Calculated properties

When the surface reaction RhH(PF3)3* → Rh(PF3)3* + H* on the Si-terminated MnP-type RhSi(011) surface (axes b < a < c) is calculated with harmonic transition-state theory on r²SCAN+rVV10//rev-vdW-DF2 (remark: the same calculation in rev-vdW-DF2 missed its lab check on barriers), the log10 of the forward rate constant in s⁻¹ (200 °C) is 12.9, the log10 of the forward rate constant in s⁻¹ (300 °C) is 12.9, the log10 of the forward rate constant in s⁻¹ (400 °C) is 13.0 and the log10 of the backward rate constant in s⁻¹ (300 °C, per site at unit coverages) is 10.0.